Simulation summary

Within vdW-DF-cx, chalcopyrite CuBSe2 in I-42d (-1.5% biaxial strain in the (001) plane) is found to have a computed band gap of 1.55 eV.
Within PBEsol+D3, As3 Be4 Cs1 in P4/mmm (-1.5% [001] uniaxial strain) is found to have a mean electron effective mass of 0.34 m_e.
CoNiGeSi in Pm was studied in PBEsol, where its volume equals 12.2 Å³/atom.
Within SCAN, Ag2 Au1 Sn4 in C2/m (+3% biaxial strain parallel to (001)) is found to have a computed band gap of 0.00 eV.
Within SCAN+rVV10, Cd1 K2 in P6/mmm is found to have a density of states within about 0.2 eV of the Fermi level of 0.818 states/eV per atom and a mean Fermi velocity of 5.354 10⁵ m/s.
In3AlP3As in Pmm2 was studied in PET-MAD-S 1.6 (machine-learned potential), where its volume equals 25.0 Å³/atom.
Al2 C1 Cr5 N2 in R-3m (FM ordering) was studied in r2SCAN, where its net magnetic moment equals 0.89 μB/atom.
Within GFN1-xTB (tight binding), In2B2Al3P7 in R3m is found to have a lowest optical phonon at the zone centre (negative if imaginary) of 29.12 cm⁻¹.
Within MACE-MPA-0 (machine-learned potential), TaNbS5 in P4/nmm (remark: doubtful: it relaxed to a cell whose proportions differ from the given one's by over 8%) is found to have a formation energy of -0.54 eV/atom.
Within BEEF-vdW, Ta8Ru3In in P4/mmm is found to have a volume of 17.6 Å³/atom.
Within MACE-MPA-0 (machine-learned potential), Ag3 Cu1 in Pmmn is found to have a formation energy of 0.08 eV/atom.
Within HSE06, Al1 Ga2 Lu1 Ni4 in R-3m is found to have a volume of 13.9 Å³/atom.
Within EAM (force field), Ag2 Al5 Cu1 in Cmmm (-2.25% biaxial strain parallel to (010)) is found to have an energy relative to the unstrained cell of 6.254 meV/atom and a mean in-plane stress, positive in tension of -2.822 GPa.
ordered SrZr0.5Hf0.5O3 in P21/c was studied in r2SCAN+rVV10, where its computed smallest direct gap equals 4.487 eV.
Li2 Mg1 Si1 Te4 in I-4 was studied in HSE06, where its volume equals 30.6 Å³/atom.
ZrCo2In in Fm-3m was studied in OFR2, where its net magnetic moment equals 0.26 μB/atom.